Simulation summary

r2SCAN+rVV10 predicts that C15H12BF4N3O (P-1, triclinic) has an electrons per atom (filled shells, O 2p) of 4.7, a band centre from the valence band top (filled shells, O 2p) of -3.41 eV, an electrons per atom (filled shells, N 2p) of 3.2, a band centre from the valence band top (filled shells, N 2p) of -5.83 eV, an electrons per atom (filled shells, F 2p) of 5.6 and a band centre from the valence band top (filled shells, F 2p) of -4.28 eV. DFT (r2SCAN) predicts that Sr2Pt(OH)8 (P21/c, monoclinic) has a bulk modulus of 59 GPa. DFT (r2SCAN) gives YRuGa5 (P4/mmm, tetragonal) a mean Bader basin volume (Y) of 15.0 Å³, a mean Bader basin volume (Ru) of 19.6 Å³ and a mean Bader basin volume (Ga) of 18.3 Å³. DFT (r2SCAN) predicts that Li3Sr2TaN4 (Pnnm, orthorhombic) has a hole mass (along c) of 0.89 m_e, a hole mass (along b) of 2.5 m_e and a hole mass (along a) of 8.1 m_e. DFT (r2SCAN) predicts that Ta2Nb5Sn (I4/mmm, tetragonal) has a width of hyperbolic range of 0.00 eV and a mean interband ε2 from 800 to 2500 nm of 52. r2SCAN+rVV10 predicts that Cs2MnPu2Se6 (C2/m, monoclinic) has a magnetisation of 0.42 T. DFT (r2SCAN) gives SrPbBi2TiNb2O12 (I4mm, tetragonal) a volume of 13.1 Å³ per atom. DFT (r2SCAN) gives Ag3Cr3TiS8 (Cm) a hole mass (along b) of 0.34 m_e, a hole mass (at 2° from the normal to the ab plane) of 0.97 m_e and a hole mass (at 2° from a) of 2.4 m_e. DFT (r2SCAN) predicts that YNb2Fe2 (I4/mmm, tetragonal) has a permittivity at 633 nm (ε1) of 6.4 and a permittivity at 633 nm (ε2) of 26. DFT (r2SCAN) predicts that HfCrIr2 (P4/mmm, tetragonal) has a nearest neighbours (Cr–Ir) of 2.75 Å and a nearest neighbours (Hf–Ir) of 2.75 Å. r2SCAN shifted to the HSE06 gap + SOC predicts that BaLaNpO6 (P-31c, trigonal) has an onset of direct absorption at 1 per μm of 2.93 eV, a calculated onset above band gap of 0.07 eV, an onset of direct absorption at 10 per μm of 4.40 eV, a direct absorption at 589 nm of 0.00 per μm and an efficiency of an ideal solar cell 0.5 μm thick by direct absorption of 4.7 %. DFT (r2SCAN) gives PdPt3As (Cmcm, orthorhombic) a mean Bader charge (Pd) of 0.06 e, a mean Bader charge (Pt) of -0.19 e and a mean Bader charge (As) of 0.50 e. DFT (r2SCAN) gives Ti3Ga2Al (C2/c, monoclinic) a states at the Fermi level per eV per atom of its element (Ti 3d) of 0.70, a states at the Fermi level per eV per atom of its element (Ga 4s) of 0.009, a states at the Fermi level per eV per atom of its element (Ga 4p) of 0.12 and a states at the Fermi level per eV per atom of its element (Al 3p) of 0.087. hybrid DFT (HSE06) gives Rb3Mn2Br2Cl5 (I4/mmm, tetragonal) a sizes of the largest moments within atomic spheres (Mn) of 4.46 μB. r2SCAN+rVV10 gives C6H8Cl3NO (P21/c, monoclinic) an electrons per atom (filled shells, N 2p) of 3.9, a band centre from the valence band top (filled shells, N 2p) of -7.77 eV, an electrons per atom (filled shells, Cl 3p) of 5.2 and a band centre from the valence band top (filled shells, Cl 3p) of -2.43 eV. DFT (r2SCAN) predicts that Cu7Zn4Ge (P-1, triclinic) has a states at the Fermi level per eV per atom of its element (Cu 3d) of 0.072, a states at the Fermi level per eV per atom of its element (Zn 3d) of 0.007, a states at the Fermi level per eV per atom of its element (Ge 4s) of 0.073 and a states at the Fermi level per eV per atom of its element (Ge 4p) of 0.35. r2SCAN+rVV10 gives TiTeS (P21/m, monoclinic) a calculated band gap of 0.00 eV. DFT (r2SCAN) predicts that Ce6C2NCl3 (C2/m, monoclinic) has a magnetic moment of 0.00 μB per atom. r2SCAN+rVV10 predicts that GeSi2As3 (C2/m) has an electron mass within layers of 0.31 m_e, an electron density of states mass of 0.66 m_e, an effective density of conduction states at 300 K of 1.3e+19 per cm³, a distance to the next conduction band of 0.11 eV, a hole mass of 0.63 m_e and a hole mass within layers of 0.90 m_e. hybrid DFT (HSE06) gives Na2Cu2NpS4 (C2/m, monoclinic) a calculated band gap of 1.40 eV. DFT (r2SCAN) gives Zr2Co2In (Cmmm, orthorhombic) a mean Bader charge (Zr) of 1.40 e, a mean Bader charge (Co) of -1.06 e and a mean Bader charge (In) of -0.69 e. DFT (r2SCAN) gives BaAu6In4 (P-6, hexagonal) a unscreened plasma energy of free electrons of 4.76 eV, a least unscreened plasma energy over polarisations of 4.45 eV, a lowest plasmon of 10.30 eV, a plasmonic quality −ε1/ε2 at 633 nm of 1.0, a sunlight absorbed by an opaque piece of 27 % and a daylight through a 10 nm film of 28 %. DFT (r2SCAN) gives La2Au6Al (P-3m1, trigonal) a nearest neighbours (Au–Al) of 2.61 Å and a nearest neighbours (La–Au) of 3.18 Å. DFT (r2SCAN) predicts that Mo3Mn3B8 (Pmm2, orthorhombic) has a mean Bader charge (Mo) of 0.96 e, a mean Bader charge (Mn) of 0.73 e and a mean Bader charge (B) of -0.63 e.